Task: estimate the DFT (r2SCAN) result for the neutral aluminum vacancy (V_Al) (site 2 of 4) in rhombohedral AgAl7 (R-3m, No. 166) (32-atom cell).
Answer: average outward displacement of the defect's nearest neighbors -0.028 Å and largest displacement of a host atom 0.071 Å

Q: What does DFT (r2SCAN) give for a neutral Al vacancy (next to 1 As and 3 P) in InAlPAs (Cm) (36-atom cell)?
A: The average outward displacement of the defect's nearest neighbors is -0.005 Å and the largest displacement of a host atom is 0.239 Å.

Task: estimate the DFT (r2SCAN) result for neutral cobalt on the tin site (Co_Sn) (6-fold site) in rhombohedral Co3Sn2 (R-3m, No. 166) (30-atom cell).
Answer: average outward displacement of the defect's nearest neighbors -0.035 Å and largest displacement of a host atom 0.197 Å

Task: estimate the DFT (r2SCAN) result for the neutral antimony vacancy (V_Sb) (site 4 of 8) in monoclinic Al7GaSb8 (Cm, No. 8) (32-atom cell).
Answer: average outward displacement of the defect's nearest neighbors -0.276 Å and largest displacement of a host atom 0.847 Å

Q: What does DFT (r2SCAN) give for neutral lanthanum on the calcium site (La_Ca) in trigonal Ca2LaSe3 (P-3m1, No. 164) (24-atom cell)?
A: The average outward displacement of the defect's nearest neighbors is 0.049 Å and the largest displacement of a host atom is 0.088 Å.

Q: What does DFT (r2SCAN) give for the neutral nitrogen vacancy (V_N) (next to 6 Hf) in monoclinic Hf4In2N7Sc (C2/m, No. 12) (28-atom cell)?
A: The average outward displacement of the defect's nearest neighbors is 0.050 Å and the largest displacement of a host atom is 0.104 Å.

Task: estimate the DFT (r2SCAN) result for the neutral manganese vacancy (V_Mn) (next to 7 Ni and 5 Pd) in orthorhombic FeMn2Ni6Pd3 (Amm2, No. 38) (24-atom cell).
Answer: average outward displacement of the defect's nearest neighbors -0.035 Å and largest displacement of a host atom 0.119 Å

Task: estimate the DFT (r2SCAN) result for the neutral silver vacancy (V_Ag) in hexagonal Ag2Pd3Y3 (P6_3/mcm, No. 193) (32-atom cell).
Answer: average outward displacement of the defect's nearest neighbors 0.067 Å and largest displacement of a host atom 0.115 Å

Task: estimate the DFT (r2SCAN) result for neutral silver on the indium site (Ag_In) in cubic AgInNi4 (F-43m, No. 216) (24-atom cell) (remark: doubtful).
Answer: average outward displacement of the defect's nearest neighbors -0.006 Å and largest displacement of a host atom 0.054 Å

Q: What does DFT (r2SCAN) give for a neutral Ni vacancy (site 2 of 2) in CuNi2TeO6 (R3) (40-atom cell) (remark: doubtful)?
A: The average outward displacement of the defect's nearest neighbors is 0.109 Å and the largest displacement of a host atom is 0.183 Å.

Q: What does r²SCAN+D3(BJ) give for the neutral platinum vacancy (V_Pt) (next to 6 Se) in monoclinic Pt2Se3 (C2/m, No. 12) (30-atom cell)?
A: The average outward displacement of the defect's nearest neighbors is 0.102 Å and the largest displacement of a host atom is 0.173 Å.

Q: What does DFT-PBEsol give for neutral boron on the germanium site (B_Ge) in orthorhombic B2GeMn5 (Fmmm, No. 69) (32-atom cell)?
A: The average outward displacement of the defect's nearest neighbors is -0.115 Å and the largest displacement of a host atom is 0.153 Å.

Q: What does DFT (r2SCAN) give for a neutral Ta vacancy (site 1 of 3) in Ta4NbV3C8 (Pmm2) (32-atom cell)?
A: The average outward displacement of the defect's nearest neighbors is 0.011 Å and the largest displacement of a host atom is 0.156 Å.

Task: estimate the DFT (r2SCAN) result for the neutral aluminum vacancy (V_Al) in trigonal AlGa2InP4 (P3m1, No. 156) (32-atom cell).
Answer: average outward displacement of the defect's nearest neighbors 0.025 Å and largest displacement of a host atom 0.350 Å

Q: What does DFT (r2SCAN) give for a neutral As vacancy (site 5 of 8) in Ga3Al5As8 (Pm) (64-atom cell)?
A: The average outward displacement of the defect's nearest neighbors is -0.240 Å and the largest displacement of a host atom is 0.295 Å.

Task: estimate the DFT (r2SCAN) result for a neutral La vacancy (site 3 of 3) in La8GeSe7 (I4/mmm) (32-atom cell).
Answer: average outward displacement of the defect's nearest neighbors 0.017 Å and largest displacement of a host atom 0.052 Å